Simulation summary

BiMn2VO7 [Cm, No. 8], -2% biaxial strain in the (001) plane; DFT-PBE; volume 12.3 Å³/atom
AuCuIn [P3m1, No. 156]; DFT-PBE; density of states within about 0.2 eV of the Fermi level 0.321 states/eV per atom; mean Fermi velocity 9.947 10⁵ m/s
Ruddlesden-Popper Sr3Mn2O7; DFT-PBEsol; formation energy -2.49 eV/atom
cubic perovskite barium titanium oxide; HSE03; theoretical smallest direct gap 3.087 eV; vs observed: band gap 3.41 eV (thermal gap from high-temperature equilibrium conductivity (above 600 C), conductivity minimum vs PO2)
ZrTiN2 [P4/mmm]; DFT (LDA); volume 10.5 Å³/atom
VMo2Si6 [Fmmm], +1.5% biaxial strain in the (100) plane; DFT-PBE; volume 13.7 Å³/atom
Cr2Si [P-3m1]; DFT-PBE (remark: doubtful); density of states within about 0.2 eV of the Fermi level 0.744 states/eV per atom; spin polarisation near the Fermi level -36.93 %; largest spin moment on one atom 1.568 μB
ordered In0.5Ga0.5Se, 2D sheet, on the lattice of InGaS2; DFT-PBEsol; mean distance to the nearest neighbour 2.516 Å; height between the outermost atoms 5.246 Å; mean distance from the Se site to its 3 nearest neighbours 2.516 Å